First-principles data

1. the gas-phase reaction Hf(tBu)(OMe)3 → HfH(OMe)3 + Me2C=CH2: CCSD(T)//PBE0-D3(BJ) (remark: not checked against measurements) ΔH‡ (298 K), one step 154.0 kJ/mol
2. charge-compensated Al/Si co-doped polar orthorhombic HfO2 (Pca2_1) with Al on 12.5% and Si on 6.25% of cation sites and vacancies on 3.12% of O sites, stress-free, one quasi-random Hf26Al4Si2O62 cell: LDA mean static relative permittivity at constant strain 24.4, static k value along the long a-axis at fixed strain 18.0, low-frequency dielectric constant along [010], clamped cell 25.0, εc at fixed strain (static, polar axis) 30.3
3. the reaction SiH3N(C(CH3)(NCH3))(CH3)* → SiH2N(C(CH3)(NCH3))(CH3)* + H* on Si-terminated NiSi2(111): RPBE//rev-vdW-DF2 (remark: it probably has a faster way to split) ETS − E(gas-phase reactant) 0.52 eV
4. one gallium atom on an unsupported 1T-phase HfS2 monolayer with one sulfur vacancy on the upper side: r2SCAN+rVV10 (remark: not checked against measurements) activation energy for passing through the sheet from above, starting from the landing site 2.59 eV, energy barrier for penetration through the sheet from below, measured from the landing site 2.14 eV